DFT results

r²SCAN gives monoclinic BaAg2Zn3 (space group C2/m, monoclinic) a mean Bader basin volume (Ba) of 30.0 Å³, a mean Bader basin volume (Ag) of 25.4 Å³ and a mean Bader basin volume (Zn) of 17.5 Å³.

r²SCAN predicts that triclinic LaBN2 (space group P-1, triclinic) has a mean Bader basin volume (La) of 18.6 Å³, a mean Bader basin volume (B) of 2.1 Å³ and a mean Bader basin volume (N) of 15.1 Å³.

r²SCAN gives orthorhombic YbPtSi (space group Pnma, orthorhombic) a mean Bader basin volume (Yb) of 14.7 Å³, a mean Bader basin volume (Pt) of 24.6 Å³ and a mean Bader basin volume (Si) of 15.4 Å³.

r²SCAN predicts that tetragonal CuAuO2 (space group I4122, tetragonal) has a mean Bader basin volume (Cu) of 11.1 Å³, a mean Bader basin volume (Au) of 18.6 Å³ and a mean Bader basin volume (O) of 10.7 Å³.